{"formula": "the reaction Co(CH2CHCH2)(CO)3* → Co(CH2CHCH)(CO)3* + H* on Co/Si-terminated CoSi(100) precovered with 6.4 Cl per nm²", "case": "1.56 nm² cell", "xc": "harmonic transition-state theory on optB88-vdW//rev-vdW-DF2", "remark": "the same calculation in rev-vdW-DF2 missed its lab check on clean surfaces' barriers; the surface itself rearranges; the layer rearranges into a higher form than its reference, and a lower one may exist; the barrier may be too high, as the path starts above the reactants' lowest state; may be too fast, as any rise to the separated fragments isn't counted", "log10(k_f/s⁻¹) at 200 °C": 7.8, "log10(k_f/s⁻¹) at 300 °C": 9.1, "log10(k_f/s⁻¹) at 400 °C": 9.9}
{"formula": "reaction Si2Cl6* → 2 SiCl3* on Si-terminated CoSi2(111) precovered with 3.4 (Cp) per nm²", "case": "periodic surface cell of 1.49 square nanometres", "xc": "harmonic transition-state theory on optB88-vdW//rev-vdW-DF2", "remark": "the same calculation in rev-vdW-DF2 missed its lab check on clean surfaces' barriers; the layer rearranges into a higher form than its reference, and a lower one may exist; the search may have missed a lower arrangement of the layer; the barrier may be too low, as DFT didn't follow the whole path; DFT didn't follow the whole path; may be too fast, as any rise to the separated fragments isn't counted", "log10(k_f/s⁻¹) at 200 °C": -19.3, "log10(k_f/s⁻¹) at 300 °C": -13.8, "log10(k_f/s⁻¹) at 400 °C": -9.9, "log10(reaction probability per collision from the gas) at 300 °C, site blocking by the layer ignored": -24.5}
{"formula": "the reaction Rh(cod)(Cp)* → Rh(cyclo[CCHCHCHCH])(cod)* + H* on Rh(211) precovered with 7.9 O per nm²", "case": "1.78 nm² cell, cod: 1,5-cyclooctadiene", "xc": "harmonic transition-state theory on RPBE//rev-vdW-DF2", "remark": "the surface itself rearranges; the layer rearranges into a higher form than its reference, and a lower one may exist; an adsorbate's ring lies on the surface, and has nearly left its metal; may be too fast, as any rise to the separated fragments isn't counted; the reactant is unbound in this method, so this means little", "log10(k_f/s⁻¹) at 200 °C": 7.7, "log10(k_f/s⁻¹) at 300 °C": 8.9, "log10(k_f/s⁻¹) at 400 °C": 9.7}
{"formula": "the reaction NH3* + Cl* → NH2* + HCl* on Mo(321) precovered with 7.2 Cl per nm²", "case": "1.11 nm² cell", "xc": "harmonic transition-state theory on r2SCAN+rVV10//rev-vdW-DF2", "remark": "the same calculation in rev-vdW-DF2 missed its lab check on clean surfaces' barriers; the barrier may be too high, as the path starts above the reactants' lowest state; the layer rearranges into a higher form than its reference, and a lower one may exist", "log₁₀(k_1/s⁻¹), forward step, per site with θ = 1 for each adsorbed reactant, T = 200 °C": -7.9, "log₁₀(k_1/s⁻¹), forward step, per site with θ = 1 for each adsorbed reactant, T = 300 °C": -4.3, "log₁₀(k_1/s⁻¹), forward step, per site with θ = 1 for each adsorbed reactant, T = 400 °C": -1.8, "common logarithm of the rate constant of the back reaction in s⁻¹ per site, at 300 °C and unit coverages": 6.1}
{"formula": "dissociation of adsorbed Ru(acac)2(CO)2 into Ru(acac)(CO)2* and acac* on ruthenium(0001) bearing a NH precoverage of 5.7 nm⁻²", "case": "1.59 nm² cell, acac: acetylacetonate", "xc": "harmonic transition-state theory on r2SCAN+rVV10//rev-vdW-DF2", "remark": "the same calculation in rev-vdW-DF2 missed its lab check on clean surfaces' barriers; DFT didn't follow the whole path; may be too fast, as any rise to the separated fragments isn't counted", "log10(k_f/s⁻¹) at 200 °C": 3.8, "log10(k_f/s⁻¹) at 300 °C": 5.6, "log10(k_f/s⁻¹) at 400 °C": 6.9}
{"formula": "elementary step CH2N* → HCN* + H* on the Si-terminated (110) surface of Mo3Si at a preadsorbed Si coverage of 17.7 nm⁻²", "case": "periodic surface cell of 1.35 square nanometres", "xc": "harmonic transition-state theory on rev-vdW-DF2", "remark": "this method missed its lab check on clean surfaces' barriers; the surface itself rearranges; the layer rearranges into a higher form than its reference, and a lower one may exist; the search may have missed a lower arrangement of the layer", "log10(k_f/s⁻¹) at 200 °C": -0.5, "log10(k_f/s⁻¹) at 300 °C": 1.9, "log10(k_f/s⁻¹) at 400 °C": 3.7}
{"formula": "surface reaction CH2NH_ads → CH2_ads + NH_ads on Ni2Al3(10-11), Al termination", "xc": "harmonic transition-state theory on rev-vdW-DF2", "remark": "this method missed its lab check on barriers", "log10(k_f/s⁻¹) at 200 °C": -0.2, "log10(k_f/s⁻¹) at 300 °C": 2.2, "log10(k_f/s⁻¹) at 400 °C": 4.0, "common logarithm of the rate constant of the back reaction in s⁻¹ per site, at 300 °C and unit coverages": -5.9, "log10 of the probability of reaction per surface impingement from the gas at 300 °C": 0.0}
{"formula": "the reaction SiCl3OH* → SiCl3* + OH* on Si-terminated tetragonal WSi2(112) precovered with 12.9 O per nm²", "case": "1.24 nm² cell", "xc": "harmonic transition-state theory on rev-vdW-DF2", "remark": "this method missed its lab check on clean surfaces' barriers; the surface itself rearranges; it may split as it lands; may include a further rebuilding of the surface; only an estimate, as no saddle converged", "log10(k_f/s⁻¹) at 200 °C": -5.6, "log10(k_f/s⁻¹) at 300 °C": -2.2, "log10(k_f/s⁻¹) at 400 °C": 0.2}